Simulation summary

r2SCAN+rVV10 run on BeO(112̄0)/Fe(100) (remark: an idealized interface; this method failed its lab check) finished: inverse interface capacitance with frozen ions = -0.1 m²/F, added equivalent oxide thickness with frozen ions = 0.0 Å